First-principles data

| formula | space group | method | result |
|---|---|---|---|
| Al4Rh2Zr5 | Pbam, #55 | r2SCAN | mean Bader basin volume (Zr) 16.0 Å³; mean Bader basin volume (Rh) 24.3 Å³; mean Bader basin volume (Al) 19.5 Å³ |
| AgAs2O6 | C2/m, #12 | r2SCAN | mean Bader basin volume (Ag) 15.0 Å³; mean Bader basin volume (As) 5.9 Å³; mean Bader basin volume (O) 12.0 Å³ |
| Al6Ca10Si13N30 | P1, #1 | r2SCAN | mean Bader basin volume (Ca) 12.1 Å³; mean Bader basin volume (Al) 3.8 Å³; mean Bader basin volume (Si) 3.3 Å³; mean Bader basin volume (N) 16.7 Å³ |
| AuTi2ZrN | P4/mmm, #123 | r2SCAN | mean Bader basin volume (Zr) 13.2 Å³; mean Bader basin volume (Ti) 10.9 Å³; mean Bader basin volume (Au) 29.3 Å³; mean Bader basin volume (N) 11.7 Å³ |